DFT results

DFT (r2SCAN) gives a neutral Sn vacancy (VSn) in SnCaN₂ in R3̄m, No. 166 (28-atom supercell) an average outward displacement of the defect's nearest neighbors of 0.173 angstrom and a max. displacement of host atoms of 0.184 angstrom.

DFT (PBEsol) predicts that Se-site Cl (ClSe) (site 3 of 3) in ordered Cd₀.₄Hg₀.₆Se₀.₆Te₀.₄ in Cm, No. 8 (1/9 substitution) has a computed gap between the highest occupied and lowest unoccupied levels of 0.000 eV.

hybrid DFT (HSE06) gives a (110)-oriented surface of Zn₂AgSc in Fm3̄m, No. 225 (13.5 Å thick layer) a work function of 3.91 eV.

SG4 predicts that BiYS in P4/nmm, No. 129 (remark: doubtful) has a D(E) averaged from about 0.4 eV below to about 0.4 eV above EF of 0.152 states/eV per atom.

DD-RSH-CAM predicts that Sb substituting for Se (site 4 of 7) in Ga5Al3TeSe7 in P3m1 (3.57% Sb) has a computed width of the largest electronic gap close to EF of 1.026 eV, a computed gap between the highest occupied and lowest unoccupied levels of 0.487 eV and a highest spin moment of any atom of 0.179 μ_B.

DFT (PBEsol) predicts that Al-site Ga (GaAl) (next to 3 Ag, 5 Al and 5 Cu) in Al₅Cu₂Ag in Cm, No. 8 (1/15 substitution) has a D(E) averaged from about 0.4 eV below to about 0.4 eV above EF of 0.287 states/eV per atom.

DFT (PBEsol) predicts that Ta-site Rh (RhTa) in TaBiBa₂O₆ in R3̄, No. 148 (1/4 substitution) has a lattice parameter a of 6.039 angstrom, a cell length c of 14.55 angstrom, a ⟨dNN⟩ (dopant site, 6-fold coordination) of 1.987 angstrom and a volumetric strain based on volume per atom of -1.366 %.

r2SCAN+rVV10 predicts that F-site O (OF) (site 3 of 3) in Ge₂ZrF₈ in C2/m, No. 12 (1/32 substitution) (remark: doubtful) has a highest spin moment of any atom of 0.202 μ_B.

DFT (r2SCAN) gives a (110)-oriented surface of CoIrSc₂ in Fm3̄m, No. 225 (11.1 Å thick layer) a D(E) averaged from about 0.2 eV below to about 0.2 eV above EF of 0.556 states/eV per atom, a spin polarization near the Fermi level of -15.04 % and a highest spin moment of any atom of 1.526 μ_B.

hybrid DFT (HSE06) predicts that a (010)-oriented surface of MoW₄Ta₂ in Cm, No. 8 (11.2 Å thick layer) has a D(E) averaged from about 0.2 eV below to about 0.2 eV above EF of 0.448 states/eV per atom.

DFT (r2SCAN) predicts that a neutral Ga self-interstitial (Gaᵢ) in Al₄Ga₂PdY in P4/mmm, No. 123 (32-atom supercell) has a max. displacement of host atoms of 0.109 angstrom.

hybrid DFT (HSE06) predicts that a (010)-oriented surface of Pb₂Cs₂STe₂ in C2/m, No. 12 (5.2 Å thick layer) has an E_surf of 0.11 J/m².